DFT results

Calculations on the (110) surface of Se4Sn3 [Cmmm, #65] with r2SCAN+rVV10 yield a surface energy per unit area of 0.24 J/m2. With the RPA on formation and cohesion (on r2SCAN's orbitals), we obtain for grossite (Al4CaO7) an energy of formation from the elements within the RPA of -3.39 eV/atom and an E_coh (RPA) of 6.03 eV/atom. Experiment gives it a formation enthalpy of -3999.1 kJ/mol (298 K). With r2SCAN+rVV10, we obtain for the (101) surface of MgCoNi [Amm2] a surface energy per unit area of 1.98 J/m2. With r2SCAN+rVV10, we obtain for AgPd4Te [P21/m, #11] a shear modulus of 34 GPa and an elastic modulus (E) of 93 GPa. With r2SCAN, we obtain for the (10-1) surface of AgF6Mn [P-1, #2] a surface energy per unit area of 0.35 J/m2. With LDA, we obtain for MAX-phase CGaMo2 a crystal density of 8.90 g/cm^3, a decomposition energy (negative if stable) of 26 meV per atom and a total DOS at the Fermi energy of 0.55 per eV per atom. As measured, it has a density of 8.79 g/cm³ (theoretical density from lattice parameters). Calculations on Fe3GaZr2 [P63/mmc, #194] with PBEsol+DMFT at 600 K with a fixed double counting, paramagnetic yield a DMFT gap in the paramagnetic phase of 0.0 eV, a DMFT mass enhancement 1/Z of 2.77, a DMFT electronic specific heat coefficient per formula unit of 118.4 mJ/(mol K²), a maximum root-mean-square z component of the instantaneous local moment in DMFT of 2.09 μ_B and a largest dynamically screened local magnetic moment along a single axis in the paramagnetic phase (DMFT) of 1.14 μ_B. With r2SCAN, we obtain for Ba3RuO6 [P21/c] a ΔE_f of -2.27 eV/atom. With r2SCAN+rVV10, we obtain for AsRh4Zn3 [Im-3m, #229] a crystal density of 10.69 g/cm^3, a decomposition energy (negative if stable) of 28 meV per atom, a cohesive energy (E_coh) of 4.41 eV/atom and a total DOS at the Fermi energy of 0.23 per eV per atom. With r2SCAN+rVV10, we obtain for the (211) surface of CuTe2Zn [I-42d, #122] a surface energy per unit area of 0.52 J/m2. Calculations on AlAsGaP [R3m, #160] with r2SCAN yield a shear modulus of 50 GPa and an elastic modulus (E) of 124 GPa. Calculations on BiInTe [R-3m] with r2SCAN+rVV10 yield a crystal density of 6.97 g/cm^3, a decomposition energy (negative if stable) of 36 meV per atom, a cohesive energy (E_coh) of 2.83 eV/atom and a total DOS at the Fermi energy of 0.05 per eV per atom.